First-principles data

Calculations on LiHg2AlSe4 [I-4, no. 82] (under biaxial strain of +3% in the (110) plane, other dimensions fixed) with DFT (r2SCAN) (remark: doubtful) yield an orientationally averaged electronic relative permittivity εr,∞ of 7.028 and an isotropically averaged refractive index n(λ → ∞) of 2.651. With DFT (r2SCAN), we obtain for BaLaF5 [C2/c, no. 15] an orientationally averaged electronic relative permittivity εr,∞ of 2.475 and an isotropically averaged refractive index n(λ → ∞) of 1.573. Calculations on β-gallium(III) oxide [C2/m, no. 12] (under biaxial strain of +2% in the (001) plane, other dimensions fixed) with r²SCAN+D3(BJ)-ATM yield an orientationally averaged electronic relative permittivity εr,∞ of 3.843 and an isotropically averaged refractive index n(λ → ∞) of 1.960. When unstrained Ga2O3 (β, C2/m) is measured, the electronic permittivity is 3.57 and the refractive index is 1.95 (at 800 nm, approximate, anisotropy very small). Calculations on ordered Hf0.5Zr0.5O2 [P-4m2, no. 115] ((1,1) superlattice) with DFT (PBEsol) yield an orientationally averaged electronic relative permittivity εr,∞ of 5.385, an isotropically averaged refractive index n(λ → ∞) of 2.320 and a birefringence Δn (ne − no) of -0.121. With HLE16, we obtain for Ba2Bi2O2Te3 [C2/m, no. 12] an orientationally averaged electronic relative permittivity εr,∞ of 9.091 and an isotropically averaged refractive index n(λ → ∞) of 3.015. Calculations on Na2PbSnCl6 [R3] with DFT (r2SCAN) yield an orientationally averaged electronic relative permittivity εr,∞ of 3.362, an isotropically averaged refractive index n(λ → ∞) of 1.833 and a birefringence Δn (ne − no) of -0.005. Calculations on AgS2 [Cc, no. 9] with DFT (PBEsol) yield an orientationally averaged electronic relative permittivity εr,∞ of 8.697 and an isotropically averaged refractive index n(λ → ∞) of 2.949. Calculations on NaScTi2O6 [R3] with PBEsol+U yield an orientationally averaged electronic relative permittivity εr,∞ of 5.364, an isotropically averaged refractive index n(λ → ∞) of 2.316 and a birefringence Δn (ne − no) of -0.135.